Calculated properties

r²SCAN+rVV10 run on AlGeAsO6 in P42nm finished: modulus of elasticity in shear = 159 GPa, elastic modulus (E) = 394 GPa